Compound, Space group, System, Theory, Remark, Surface energy γ [J/m2], experimental value
Hg3ZnTe4, I-42m, "(100) surface plane, 6.4 Å film", r²SCAN+D3(BJ)-ATM, doubtful: it includes the strain energy of another functional's geometry, 0.48, -
Sr5Ga2, C2/c, "(001) surface, 8.1 Å film", HSE06, doubtful: it includes the strain energy of another functional's geometry, 0.55, -
Nb2GaN, P63/mmc, "(10-10) surface plane, 10.8 Å film", HSEsol, doubtful: it includes the strain energy of another functional's geometry, 2.75, -
VPd6Cu5, Cmmm, "(010) surface, 11.7 Å film", r²SCAN+SOC, doubtful: it includes the strain energy of another functional's geometry, 1.64, -
RuSbAs, P21/c, "(010) surface plane, 6.4 Å film", LDA, doubtful: it includes the strain energy of another functional's geometry, 1.44, -
IrCo, P-3m1, "(10-10) surface plane, 6.9 Å film", PBEsol, -, 2.66, -
AmP (americium phosphide), Fm-3m, "(001) surface plane, 14.0 Å film", PBEsol+SOC, -, 0.98, -
CaAuGa, Imm2, "(100) surface plane, 6.7 Å film", PET-OMat-S (machine-learned potential), -, 0.84, -
Co, P6/mmm, "(0001) surface, 8.0 Å film", PBEsol, -, 2.70, Co (Fm-3m): mean surface energy 1.95 J/m² (solid at melting point)
Ni2AuIn, I-4m2, "(100) surface plane, 7.6 Å film", LDA, doubtful: it includes the strain energy of another functional's geometry, 2.04, -
CaSc4Ga5, P4/mmm, "(110) surface plane, 9.5 Å film", r²SCAN+D3(BJ), -, 1.30, -
CaMgYZn, P4mm, "(110) surface, 7.6 Å film", r²SCAN+SOC, doubtful: it includes the strain energy of another functional's geometry, 0.86, -